First-principles data

Crystal & Symmetry & Case & measured & Method & Remark & Result \\
\hline
ordered PbSe₀.₅S₀.₅ & P4/mmm, no. 123 & (110) facet, 9.2 Å thick film & - & MACE-MPA-0 (machine-learned potential) & - & γ_surf 0.22 J/m² \\
HfVSe4 & P2/m & - & - & DFT-LDA & - & density of states N(E) averaged over approximately EF ± 0.2 eV 0.528 states/eV per atom; spin polarization P close to the Fermi level 67.49 %; largest single-site spin moment (m_max) 1.160 μB \\
As₂In₃N & P3m1, no. 156 & (11-20) facet, 6.0 Å thick film & - & DFT-LDA & - & electron affinity 4.76 eV \\
CGe₃Si₄ & P-43m, no. 215 & - & - & r²SCAN & - & density of states N(E) averaged over approximately EF ± 0.4 eV 0.059 states/eV per atom \\
AsIr₂S₂Sb & P2₁, no. 4 & (001) facet, 11.8 Å thick film & - & HSE06@PBE & - & IP 5.39 eV \\
SrCaCu2O4 & I4/mmm & neutral Sr vacancy, 32-atom cell & - & GGA-PBE & - & avg. 1NN radial relaxation around the defect (+ outward, − inward) 0.077 Å; displacement d_max of the most displaced host atom 0.254 Å \\
Mo₃NbW₂ & C2/m, no. 12 & (100) facet, 19.0 Å thick film & - & GGA-PBEsol & - & density of states N(E) averaged over approximately EF ± 0.2 eV 0.647 states/eV per atom \\
TiTaSi4 & Amm2 & (010) surface, 7.1 Å film & - & GGA-PBE & - & γ_surf 1.75 J/m² \\
dhcp Ag & - & (0001) facet, 4.7 Å thick film & Ag (fcc, Fm-3m): work function 4.31 eV (thermal work function) & GGA-PBEsol & doubtful: the k-mesh, or the interpolation on it, may be too coarse & workfunction 4.67 eV \\
As₂Ga₃P & Imm2, no. 44 & - & - & SCAN & doubtful: it includes the strain energy of another functional's geometry & formation enthalpy -0.40 eV/atom \\
MoZn7 & Fm-3m & Li substituting for Zn (next to 12 Zn), 1 in 28 & - & GGA-PBEsol & - & substitutional energy -1.18 eV \\
O₅TiW & Pmn2₁, no. 31 & (100) facet, 5.7 Å thick film & - & HSE03 & - & calculated direct band gap 3.552 eV \\
AlN₃ScY & P3m1, no. 156 & (11-20) facet, 8.0 Å thick film & - & r²SCAN & doubtful: it includes the strain energy of another functional's geometry & γ_surf 2.26 J/m² \\
O₈Ru₃Ti & Immm, no. 71 & - & - & DFT-LDA & - & density of states N(E) averaged over approximately EF ± 0.4 eV 0.629 states/eV per atom \\
C₂HfSi & Cmc2₁, no. 36 & Bi_Si, +1.5% biaxial strain in the (10-10) plane (indexed on the ordered cell), 1 in 8 & - & GGA-PBEsol & - & substitutional energy 3.28 eV \\
ordered In₀.₂₅Ga₀.₂₅Al₀.₅N & Pm, no. 6 & Al_Ga⁰, supercell size: 32 atoms, reference: pure elements & - & MACE-MPA-0 (machine-learned potential) & - & formation energy E_f -1.87 eV \\